Crystal & System & Theory & Remark & Result \\
\hline
scission of surface-bound SiI₂(CH₃)₂ into surface-bound SiI₂CH₃ and CH₃ on Mo(110) & - & rev-vdW-DF2 & this method missed its lab check; the path may rise further; it probably has a faster way to split; only an estimate, as no saddle converged; further bonds break past the saddle & barrier height from the adsorbed reactant to the transition state 0.36 eV; apparent activation barrier, referenced to the gas-phase reactant -1.14 eV \\
HCl/amorphous HfO₂ adsorption system with a bare substrate & coverage 0.84 per nm², intact & r2SCAN+rVV10 & one small patch, and a learned potential made the glass; at best metastable, as a reacted form is lower in r2SCAN+rVV10 & surface deformation energy 0.07 eV; E(adsorbate in adsorbed geometry) − E(relaxed free adsorbate) 0.00 eV; E_int between the deformed adsorbate and surface -0.66 eV; nonlocal dispersion component of E_ads -0.16 eV; ΔZPVE upon adsorption 0.05 eV; highest normal-mode wavenumber of the adsorbate in the harmonic approximation 2831 cm⁻¹ \\
the reaction Ta(HCl)NCl* → TaNCl* + HCl* on N-terminated ε-TaN(10-11) & - & rev-vdW-DF2 & this method missed its lab check; a reactant or product has no intact minimum & barrier height from the adsorbed reactant to the transition state 0.36 eV \\
bare Ru(0001) & reaction RuCpEt(CO)2 → Ru(C5H5)Et(CO)* + CO* (RuCpEt(CO)2 = dicarbonyl(cyclopentadienyl)(ethyl)ruthenium), 1.01 nm² cell & rev-vdW-DF2//r2SCAN+rVV10 & r2SCAN+rVV10 missed its lab check on barriers & reaction barrier from the adsorbed state 0.06 eV; transition-state energy relative to the separated reactants -2.65 eV \\
hexagonal boron nitride & Sn_B defect & r2SCAN+rVV10 with HSE06 band edges & this method missed its lab check on levels & 0–0 transition energy for electron capture starting from charge state 0 2.79 eV; relaxation energy for electron capture in charge state 0 0.86 eV; mean phonon energy Eph for capture of an electron by the 0 charge state 75 meV; classical CC-diagram barrier to nonradiative electron trapping by a defect of charge 0 1.08 eV; 300 K emission peak width (FWHM) for capture of a CBM electron by the 0 charge state 0.63 eV \\
dissociation of cyclo[CH₂CH₂CH₂CH₂CH]* into cyclo[CH₂CH₂CH₂CHCH]* and H* on the Si-terminated (112) surface of tetragonal MoSi₂ & - & rev-vdW-DF2 & the barrier may be too low, as DFT didn't follow the whole path & C-H separation at the saddle point for the dissociating bond 2.12 Å; ν‡ (magnitude of the imaginary frequency, fixed slab) 69 cm⁻¹; net QTAIM charge on the adsorbate in the transition state -0.41 e; ΔE_ZPE‡ for the forward reaction -0.19 eV \\
amorphous In-Zn oxide (In:Zn = 1:2) & In atom (neighbours O at 2.08, 2.08, 2.09, 2.15 and 2.35 Å; nearest metal Zn at 3.10 Å; 4.42 Å from the defect) at an O vacancy (charge +1; the missing O was bonded to 4 In; nearest metals In at 1.9 Å, In at 2.1 Å, In at 2.5 Å, Zn at 2.9 Å and In at 2.9 Å) & DFT-r2SCAN & a learned potential made the glass; it may ionize in a larger cell; this form is never the stable one in HSE06 & local s spin magnetization inside the PAW sphere 0.002 electrons; p-projected spin density integrated over the atomic PAW sphere 0.000 electrons; d-projected spin population within the atomic PAW sphere 0.000 electrons \\
the reaction CH2CH* → CH2* + CH* on Si-terminated TaSi2(10-12) & - & harmonic transition-state theory on r2SCAN+rVV10//rev-vdW-DF2 & the same calculation in rev-vdW-DF2 missed its lab check on barriers; the surface itself rearranges & log10 of the reverse reaction rate per site in s⁻¹ at unit coverages and 300 °C 3.0 \\